{"compound": "Ta on Cu sites at the (211) twin boundary in θ-CuAl₂", "system": "one solute atom per 0.74 nm²", "method": "GGA-PBEsol", "remark": "not checked against measurements; a lower, rearranged form isn't counted", "segregation energy from a substitutional site in bulk CuAl2 (negative if bound) (most stable site) [eV]": -0.75}